Within LDA, V3Sb2 in R-3m is found to have an E_form of -0.2 eV/atom. The (010) surface of Ni2GeSi in Pmn21 (5.3 Å film) was studied in PBE, where its N(E) within ~0.2 eV of E_F equals 0.762 states/eV per atom. Within PBEsol, ZrC in P6_3/mmc is found to have a unit-cell parameter a of 3.860 Å and a length of lattice vector c of 4.673 Å. Experiment gives Fe (Im-3m) a mean surface energy of 2.1 J/m² (generally measured just below the melting point). A (001)-oriented surface of Fe in Fm-3m (8.5-Å-thick slab) was studied in EAM (force field), where its specific surface energy equals 1.6 J/m². In experiments on bulk OsS2 (Pa-3), the optical gap is 2.0 eV (298 K). Within HSE06, the (100) surface of OsS2 in Pnnm (18.0 Å film) is found to have a computed energy band gap of 0.0 eV. The (110) surface of tetragonal LaVO4 in I41/amd (10.5 Å film) was studied in r2SCAN+rVV10 (remark: doubtful: it includes the strain energy of another functional's geometry), where its specific surface energy equals 0.9 J/m². A neutral Cl-site vacancy in AgCl in Immm ((110)-oriented, in-plane biaxial strain of +3%, supercell size 32 atoms) was studied in PBE, where its average outward relaxation of the first-neighbor shell around the defect equals -0.736 Å and its max. displacement of host atoms equals 0.767 Å. Bi incorporated on the Se sublattice in 1T-PtSe2 (biaxial ε_∥ = +1.6% on (0001), doping level 1/18) was studied in LDA (remark: doubtful: it includes the strain energy of another functional's geometry), where its substitution energy equals 0.2 eV. Cd5SSe4 in Imm2 was studied in PET-OMat-S (machine-learned potential), where its min. optical phonon freq. at Γ (imag. as negative) equals 34.11 1/cm. A freestanding sheet of Sb4AsTe4Br in Cm (2-layer slab) was studied in PBE+D3(BJ) (remark: doubtful), where its electron affinity equals 4.9 eV. Zr incorporated on the Nb sublattice in TaNbCN in P3m1 (doped with 25% zirconium) was studied in PBEsol, where its N(E) within ~0.4 eV of E_F equals 0.392 states/eV per atom. A (110)-oriented surface of MnCoNi2 in Pmmm (8.1-Å-thick slab) was studied in PBEsol (remark: not the ground state; doubtful), where its magnetic moment equals 1.6 μB/atom.